DFT results

At the r2SCAN+rVV10 level, a (101̄) slab of Bi₃SbSe₃ (space group P2₁/m, monoclinic) (top layer Bi, then Sb, from the bulk band edges) shows an ionization energy of 4.91 eV.
At the r2SCAN level, the (10-10) surface of Sc3O (space group P63/mcm) (ending in Sc over ScO) shows a tensile surface stress averaged over directions of 2.0 N/m.
At the r2SCAN level, the (11-20) surface of Cu4SnP10 (space group R3m) (ending in half a plane of Cu2P6 over Cu2SnP4, from the bulk band edges) shows an electron affinity of 5.04 eV.
According to r2SCAN, MoSi2-type Ti₂Pd has a nearest neighbours (Ti–Pd) of 2.73 Å.
According to r2SCAN+rVV10, Mg(BF₄)₂ (space group C2/m, monoclinic) has a layer electron affinity of 1.75 eV, a layer thickness between outermost nuclei of 5.43 Å, a layer spacing in the crystal of 5.43 Å and a shortest contact between layers of 2.83 Å.
At the r2SCAN with HSE06 band edges level, a H interstitial in B₆P (space group R3̄m, rhombohedral) shows a transition level above valence band (+1/-1) of 2.36 eV and a transition level below conduction band (+1/-1) of 0.86 eV.
According to HSE06, a Li atom occupying a Ca lattice site in Ba₂Ca(BO₃)₂ (space group C2/m, monoclinic) (remark: further charges may be stable) has a transition level above valence band (0/-1) of 0.67 eV and a transition level below conduction band (0/-1) of 5.23 eV.
According to r2SCAN, a (100) slab of Ti₃Te (space group I4̄, tetragonal) (top layer Ti, then Te) has a tensile surface stress averaged over directions of -0.4 N/m.
At the r2SCAN with HSE06 band edges level, a Zr atom occupying a Bi lattice site in Bi₂(SeO₃)₃ (space group P2₁/c, monoclinic) (Wyck. 4e, frac. coords 0.33 0.13 0.69, defect's lowest-energy growth limit) (remark: further charges may be stable) shows a formation energy with Fermi level at valence band top (charge +1) of -1.28 eV.
At the r2SCAN with HSE06 band edges level, a Cl-site vacancy in α-CuAlCl₄ shows a transition level above valence band (+1/0) of 1.98 eV, a transition level below conduction band (+1/0) of 2.52 eV, a transition level above valence band (0/-1) of 2.02 eV and a transition level below conduction band (0/-1) of 2.47 eV.
At the r2SCAN level, Ca2Ta2O7 (space group Fd-3m) shows a computed band gap of 2.77 eV.
According to r2SCAN+rVV10, Sr₂Pd (space group C2/m, monoclinic) has an exfoliation energy of 47.7 meV/Å², an exfoliation energy of 244 meV/atom, a layer states at Fermi level of 0.51 per eV per atom, a layer work function of 2.73 eV and a layer net moment of 0.24 μB per formula unit.
According to HSE06, Sn on In's site in BaIn2Se4 (space group Fddd) (site 32h at 0.12 0.26 0.75) has a transition level above valence band (+1/0) of 2.03 eV, a transition level below conduction band (+1/0) of 0.64 eV, a transition level above valence band (0/-1) of 2.14 eV and a transition level below conduction band (0/-1) of 0.53 eV.
At the r2SCAN+rVV10 level, a (100) slab of monoclinic MnSb₂S₄ (top layer Sb, then 2 S) shows an empty surface states below conduction bottom of 0.80 eV and a tensile surface stress averaged over directions of 0.6 N/m.
At the r2SCAN level, the (110) surface of SiO2 (space group I-42d) (ending in O over Si, from the bulk band edges) shows an electron affinity of 3.68 eV. When SiO2 (amorphous) is measured, the electron affinity is 0.9 eV (300 K, approximate).
According to r2SCAN with HSE06 band edges, Ge on P's site in MnP4 (space group Cc) (site 4a at 0.03 0.42 0.76) (remark: further charges may be stable) has a unpaired electrons (charge 0) of 1 and a unpaired electrons (charge -1) of 0.00.
According to r2SCAN, the (001) surface of ThCr2Si2-type LaCo2P2 (space group I4/mmm) (ending in La over P) has a work function of 3.03 eV.
At the HSE06 level, Ga vacancy in LaGaOS2 (space group Pbcm) shows a transition level above valence band (+1/-1) of 0.70 eV, a transition level below conduction band (+1/-1) of 2.34 eV, a transition level above valence band (-1/-3) of 1.45 eV and a transition level below conduction band (-1/-3) of 1.59 eV.
At the r2SCAN+rVV10 with HSE06 band edges level, antisite Al on the Cu sublattice in AgCuAl₂Te₄ (space group I4̄2m, tetragonal) shows an emission width at 300 K (electron capture at charge +1) of 0.29 eV.
At the r2SCAN+rVV10 level, a (101̄) slab of MnTe₂S₆ (space group C2/m, monoclinic) (top layer S, then Te) shows a moment within spheres of topmost atoms (Mn) of 2.89 μB.
According to r2SCAN with HSE06 band edges, a Ni atom occupying a Ca lattice site in orthorhombic Ca₂Si (Wyckoff 4c, x = 0.15, y = 0.25, z = 0.58) has a unpaired electrons (charge 0) of 2 and a unpaired electrons (charge -1) of 1.
At the r2SCAN level, a (101̄0) slab of PuGa₂ (space group P6/mmm, hexagonal) (top layer a half-occupied layer of Pu, then Ga) shows a tensile surface stress averaged over directions of 1.5 N/m.
At the r2SCAN+rVV10 with HSE06 band edges level, a H interstitial in GaSe (space group C2/m, monoclinic) shows a transition level above valence band (+1/-1) of 1.30 eV and a transition level below conduction band (+1/-1) of 0.86 eV.
At the r2SCAN with HSE06 band edges level, Ta on Sn's site in rutile SnO2 (space group P42/mnm) (in the growth that favours it most) (remark: further charges may be stable) shows a formation energy with Fermi level in mid gap of -1.31 eV.